Calculated properties

Crystal  Case  Theory  Remark  Result
clean Cu(111)  reaction HfCp(OMe)3 → C8H13HfO3* + H* (by C-H scission; HfCp(OMe)3 = (cyclopentadienyl)trimethoxohafnium), 0.88 nm² periodic slab, gas held at 10 Pa  transition-state theory on optB88-vdW//r2SCAN+rVV10  r2SCAN+rVV10 missed its lab check on sticking probabilities; crowded by its periodic images; with estimated vibrations  Arrhenius activation energy of the reaction from the adsorbed state (250 °C) 1.30 eV; log10 of the rate constant of the reaction from the adsorbed state in s⁻¹ (250 °C) -0.2; log10 of the reverse rate constant in s⁻¹ (250 °C) 3.8; log10 of the reaction probability per collision (250 °C) -11.0
non-crystalline Si₃N₄ with 4.3 surface NH₂ and 4.3 surface NH per square nanometer  reaction [C6H4N3]* + Hf(NMe2)4 → NMe2* + [C6H4N3]Hf(NMe2)3 (Hf(NMe2)4 = tetrakis(dimethylamido)hafnium) at a full inhibitor layer of benzotriazole (bound by benzotriazole + NH2* → C6H4N3* + NH3; 3.4 per nm²), 1.16 nm² periodic slab, gas held at 10 Pa  transition-state theory on optB88-vdW//r2SCAN+rVV10  not checked against measurements; from a constrained structure, not a true saddle; its edge-sharing tetrahedra may be unusually reactive; one patch of a glass that a learned potential made; the slab has a lower form; with estimated vibrations  Arrhenius activation energy of the reaction from the adsorbed state (250 °C) 3.17 eV; log10 of the rate constant of the reaction from the adsorbed state in s⁻¹ (250 °C) -22.0; log10 of the reaction probability per collision (250 °C) -33.1
model SiOCH: methylated a-SiO₂, 2.8 Si-CH₃ nm⁻², 1.4 OH nm⁻²  reaction O-H* + Ta(NMe2)5 → O-Ta(NMe2)4* + HNMe2 (Ta(NMe2)5 = pentakis(dimethylamido)tantalum) at a full inhibitor layer of bis(dimethylamino)dimethylsilane (bound by SiMe2(NMe2)2 + H* → SiC4H12N* + C2H7N; 0.7 per nm²), 1.45 nm² periodic slab, gas held at 10 Pa  transition-state theory on HSE06-D3(BJ)//r2SCAN+rVV10  not checked against measurements; from a constrained structure, not a true saddle; one patch of a glass that a learned potential made; the slab may have a lower form; with estimated vibrations  Arrhenius activation energy of the reaction from the adsorbed state (250 °C) 1.11 eV; log10 of the rate constant of the reaction from the adsorbed state in s⁻¹ (250 °C) 3.2; log10 of the reverse rate constant in s⁻¹ (250 °C) 2.8; log10 of the reaction probability per collision (250 °C) -9.5
amorphous HfO2 with 6.7 OH per nm²  reaction O-H* + SiMe3(NMe2) → O-SiMe3* + HNMe2 (SiMe3(NMe2) = (dimethylamino)trimethylsilane), 1.19 nm² cell, gas at 10 Pa  transition-state theory on rev-vdW-DF2//r2SCAN+rVV10  this method missed its lab check on sticking probabilities; one patch of a glass that a learned potential made  Arrhenius activation energy of the reaction from the adsorbed state (250 °C) 0.61 eV; log10 of the rate constant of the reaction from the adsorbed state in s⁻¹ (250 °C) 6.0; log10 of the reverse rate constant in s⁻¹ (250 °C) 3.5; log10 of the reaction probability per collision (250 °C) -6.1
clean W(110)  reaction [C2H3O2]* + Ru(tmm)(CO)3 → [C2H3O2]Ru(tmm)(CO)2* + CO (Ru(tmm)(CO)3 = tricarbonyl(trimethylenemethane)ruthenium) at a full inhibitor layer of acetic acid (bound by AcOH → C2H3O2* + ½ H2; 7.4 per nm²), 1.48 nm² periodic slab, gas held at 10 Pa  transition-state theory on r2SCAN+rVV10  not checked against measurements; an unconfirmed saddle; with estimated vibrations  Arrhenius activation energy of the reaction from the adsorbed state (250 °C) 1.54 eV; log10 of the prefactor of the reaction from the adsorbed state in s⁻¹ (250 °C) 10.3; log10 of the rate constant of the reaction from the adsorbed state in s⁻¹ (250 °C) -4.5; log10 of the reverse rate constant in s⁻¹ (250 °C) 5.9; log10 of the reaction probability per collision (250 °C) -19.4
amorphous WO3 with 4.1 OH per nm² (a model of tungsten's native oxide)  reaction O-H* + MoO2Cl2 → O-MoO2Cl* + HCl at a full inhibitor layer of bis(dimethylamino)dimethylsilane (bound by SiMe2(NMe2)2 + 2 H* → SiC4H13N* + C2H7N; 2.0 per nm²), less one molecule per cell,, 1.46 nm² cell, gas at 10 Pa  transition-state theory on HSE06-D3(BJ)//r2SCAN+rVV10  not checked against measurements; from a constrained structure, not a true saddle; one patch of a glass that a learned potential made; with estimated vibrations  Arrhenius activation energy of the reaction from the adsorbed state (400 °C) 0.46 eV; log10 of the rate constant of the reaction from the adsorbed state in s⁻¹ (400 °C) 9.8; log10 of the reverse rate constant in s⁻¹ (400 °C) 10.3; log10 of the reaction probability per collision (400 °C) 0.0
clean Ru(0001)  reaction Hf(MeCp)2Me(OMe) → C14H19HfO* + H* (by C-H scission; Hf(MeCp)2Me(OMe) = methoxo(methyl)bis(methylcyclopentadienyl)hafnium) at a full inhibitor layer of aniline (bound by aniline → C6H6N* + ½ H2; 1.9 per nm²), less one molecule per cell,, 1.57 nm² periodic slab, gas held at 10 Pa  transition-state theory on optB88-vdW//r2SCAN+rVV10  not checked against measurements; an unconfirmed saddle; other bonds change too; with estimated vibrations  Arrhenius activation energy of the reaction from the adsorbed state (250 °C) 0.31 eV; log10 of the rate constant of the reaction from the adsorbed state in s⁻¹ (250 °C) 10.2; log10 of the reverse rate constant in s⁻¹ (250 °C) 4.7; log10 of the reaction probability per collision (250 °C) 0.0
bare Mo(110)  reaction Si(NCO)4 → Si(NCO)3* + NCO*, 1.12 nm² cell, gas at 10 Pa  transition-state theory on rev-vdW-DF2//r2SCAN+rVV10  this method missed its lab check on sticking probabilities  Arrhenius activation energy of the reaction from the adsorbed state (250 °C) 0.89 eV; log10 of the rate constant of the reaction from the adsorbed state in s⁻¹ (250 °C) 5.1; log10 of the reverse rate constant in s⁻¹ (250 °C) 5.3; log10 of the forward rate per site in s⁻¹, ignoring the reverse reaction (250 °C) 4.2
pristine TiN(100)  reaction Ru(EtCp)(dmpd) → C14H19Ru* + H* (by C-H scission, on the surface's metal atoms; Ru(EtCp)(dmpd) = (2,4-dimethylpentadienyl)(ethylcyclopentadienyl)ruthenium), 1.16 nm² periodic slab, gas held at 10 Pa  transition-state theory on r2SCAN+rVV10  this method missed its lab check on sticking probabilities; its electronic state is in doubt  Arrhenius activation energy of the reaction from the adsorbed state (250 °C) 1.50 eV; log10 of the prefactor of the reaction from the adsorbed state in s⁻¹ (250 °C) 12.7; log10 of the rate constant of the reaction from the adsorbed state in s⁻¹ (250 °C) -1.8; log10 of the reverse rate constant in s⁻¹ (250 °C) 2.1; log10 of the reaction probability per collision (250 °C) -9.1